DFT results

We ran DFT-LDA on TaCu2Zn3 (P4/mmm, No. 123) and found that its computed energy gap is 0.00 eV.